Calculated properties

NiVO3 in P-1 was studied in r²SCANh, where its magnetic moment equals 0.00 Bohr magnetons per atom. Within r²SCAN, monoclinic magnesium cadmium zinc antimonide MgCdZn₂Sb₄ in P2₁, monoclinic is found to have a compression modulus of 49 GPa. A (110)-oriented surface of tetragonal Zn₂GeSiN₄ in I4̄, tetragonal was studied in r²SCAN, where its surface energy γ equals 2.12 J m⁻². Within r²SCAN, Ca2TlIn in Fm-3m is found to have a compression modulus of 37 GPa. Within r²SCAN, a (111̄)-oriented surface of monoclinic calcium platinum tin oxide CaPt₂SnO₆ in P2/m, monoclinic is found to have a surface energy γ of 1.07 J m⁻². Within r²SCAN, MnAu7 in Fm-3m is found to have a mean atomic volume of 17.4 Å³ per atom. A (001)-oriented surface of tetragonal thallium yttrium telluride TlYTe₄ in P4/nmm, tetragonal was studied in r²SCAN+rVV10, where its surface energy γ equals 0.28 J m⁻². Within r²SCAN, a (202̄1)-oriented surface of hexagonal V-Pd compound VPd₃ in P6₃/mmc, hexagonal is found to have a surface energy γ of 1.79 J m⁻².